Computed values

Formula; Case; Theory; Remark; Result
loss of the CH3CH(CH2)CH3 ligand from Al(CH3CH(CH2)CH3)Cl2* to form AlCl2* and CH3CH(CH2)CH3* on the Al-terminated (110) surface of Al3Ti; -; optB88-vdW//rev-vdW-DF2; "the same calculation in rev-vdW-DF2 missed its lab check; the saddle has no imaginary mode on a rigid slab"; "activation barrier relative to the adsorbed reactant 0.49 eV; apparent activation barrier, referenced to the gas-phase reactant -1.44 eV"
NO* dissociation to N* and O* on the Cu(111) surface; -; optB88-vdW//rev-vdW-DF2; the same calculation in rev-vdW-DF2 missed its lab check; activation barrier relative to the adsorbed reactant 1.51 eV
decomposition of adsorbed CCCC to adsorbed CCC and adsorbed atomic carbon on Si-terminated NiSi2(111); -; rev-vdW-DF2; "this method missed its lab check; the surface itself rearranges; a much lower path may exist"; activation barrier relative to the adsorbed reactant 2.26 eV
Ir–PF3 bond cleavage in adsorbed Ir(PF3), giving Ir* + PF3*, on Ir(111); -; rev-vdW-DF2; this method missed its lab check; activation barrier relative to the adsorbed reactant 0.57 eV
reaction EtCpH* → (EtCp)* + H* on Ni/Si-terminated NiSi(010) (axes b < a < c); EtCpH: 1-ethylcyclopentadiene; r2SCAN+rVV10//rev-vdW-DF2; the same calculation in rev-vdW-DF2 missed its lab check; "activation barrier relative to the adsorbed reactant 1.01 eV; apparent activation barrier, referenced to the gas-phase reactant -1.83 eV"
the reaction Ru(C2H5)Cp(CO)2* → Ru(cyclo[CCHCHCHCH])(C2H5)(CO)2* + H* on Ru(0001) precovered with 1.3 (Cp) per nm²; 1.59 nm² cell; RPBE//rev-vdW-DF2; -; "activation barrier relative to the adsorbed reactant 0.47 eV; apparent activation barrier, referenced to the gas-phase reactant 0.26 eV; ΔETS relative to the clean surface (gas-phase reference for both) 0.12 eV"
loss of one H atom from adsorbed BHOH to the W(110) surface, leaving BOH* and H*; -; optB88-vdW//rev-vdW-DF2; the same calculation in rev-vdW-DF2 missed its lab check; activation barrier relative to the adsorbed reactant 0.19 eV
*CCCC → *CCC + *C on δ-Ni2Si(100) (Ni-terminated, cell axes b < a < c); -; RPBE//rev-vdW-DF2; -; activation barrier relative to the adsorbed reactant 2.06 eV
*SiH2I2 → *SiH2I + *I on CoSi2(111) (Si-terminated); -; r2SCAN+rVV10//rev-vdW-DF2; the same calculation in rev-vdW-DF2 missed its lab check; "activation barrier relative to the adsorbed reactant 0.24 eV; apparent activation barrier, referenced to the gas-phase reactant -0.29 eV"
reaction Mo(C6H6)2* → Mo(cyclo[CCHCHCHCHCH])(C6H6)* + H* on Si-terminated Mo3Si(110); -; rev-vdW-DF2; "this method missed its lab check; the barrier may be too low, as DFT didn't follow the whole path"; "activation barrier relative to the adsorbed reactant 0.62 eV; apparent activation barrier, referenced to the gas-phase reactant -0.36 eV"
the reaction AlH2(acac)* → AlH2* + acac* on Al/Co-terminated CoAl(110); acac: acetylacetonate; RPBE//rev-vdW-DF2; a much lower path may exist; "activation barrier relative to the adsorbed reactant 2.89 eV; apparent activation barrier, referenced to the gas-phase reactant 0.37 eV"
decomposition of adsorbed cyclo[CH(SiH3)CHCHCHCH] to adsorbed cyclo[CH(SiH2)CHCHCHCH] and adsorbed H on Si-terminated tetragonal MoSi2(112); -; r2SCAN+rVV10//rev-vdW-DF2; the same calculation in rev-vdW-DF2 missed its lab check; "activation barrier relative to the adsorbed reactant 1.17 eV; apparent activation barrier, referenced to the gas-phase reactant -0.63 eV"
reaction MoCp(CO)2(NO)* → Mo(cyclo[CCHCHCHCH])(CO)2(NO)* + H* on Mo(110); -; rev-vdW-DF2; "this method missed its lab check; it probably has a faster way to split"; "activation barrier relative to the adsorbed reactant 2.00 eV; apparent activation barrier, referenced to the gas-phase reactant -4.14 eV"
reaction Zn(Me-amd)* → Zn* + Me-amd* on Rh(111); Me-amd: N,N'-dimethylacetamidinate; optB88-vdW//rev-vdW-DF2; the same calculation in rev-vdW-DF2 missed its lab check; activation barrier relative to the adsorbed reactant 0.00 eV
decomposition of surface-bound SiH3SiH2SiH2 to surface-bound SiH2SiH2 and SiH3 on silicon-terminated C54-TiSi2(111); -; rev-vdW-DF2; this method missed its lab check; activation barrier relative to the adsorbed reactant 0.35 eV
surface reaction HI_ad → H_ad + I_ad on the Al termination of γ-TiAl(110); -; optB88-vdW//rev-vdW-DF2; "the same calculation in rev-vdW-DF2 missed its lab check; the path may rise further; only an estimate, as no saddle converged"; "activation barrier relative to the adsorbed reactant 0.08 eV; apparent activation barrier, referenced to the gas-phase reactant -0.25 eV"